First-principles data

crystal, space group, case, theory, remark, result, experiment
CaPr2Sc2O7, I4/mmm, -, r2SCAN meta-GGA, -, net magnetic moment μ 0.33 Bohr magnetons per atom, -
tungstic oxide, P-421m, [001] axis strained uniaxially by -0.8%, optB88-vdW, -, "calculated direct gap Eg,dir 1.200 eV", "unstrained WO3 (P21/c): smallest direct gap = 3.5 eV (direct optical gap, photoelectrochemical)"
LiIn2S3I, Cm, -, HSE06 hybrid DFT, -, CBM effective mass 0.29 m_0, -
Zr2V2B3, C2/m, +2% (010) biaxial strain, r2SCAN meta-GGA, -, maximum first-shell V–neighbour separation r_max 2.142 Å; strain perpendicular to the (010) plane -1.224 %, -
VBr2I, Ama2, spins up-down-up-down, DFT-LDA, -, max. atomic spin moment ms 1.531 μ_B; total energy difference ΔE relative to the FM-initialised state 70.01 meV per V atom, -
Pd2Fe3Co2, Imm2, -, HSE06 hybrid DFT, -, calculated band-gap energy 0.00 eV, -
PbCu2GeO4, I222, -, r2SCAN meta-GGA, -, hole effective mass (harmonic mean over directions) 1.142 m_0, -
Fe3CuPtNi7, Pmmm, -, BEEF-vdW, -, volume 11.9 Å^3/atom, -
Ta2SnS4Se2, P3m1, "+2.4% biaxial strain parallel to (0001), zero out-of-plane strain", rev-vdW-DF2, -, DOS near EF (about ±0.2 eV) 0.776 states/eV per atom; strain energy per atom 10.53 meV per atom; half-trace of the in-plane stress tensor (compression negative) 2.850 GPa, -
YLuSn, P4/nmm, -, DFT (PBEsol), -, calculated band-gap energy 0.00 eV, -
MnCuZn6, Fm-3m, -, DFT (PBEsol), not the ground state, DOS near EF (about ±0.2 eV) 0.411 states/eV per atom; spin polarisation in the vicinity of the Fermi level 0.49 %; max. atomic spin moment ms 2.278 μ_B, -
AgCuSe, P63/mmc, -, HSE06 hybrid DFT, doubtful: it includes the strain energy of another functional's geometry, E_form -0.14 eV/atom, -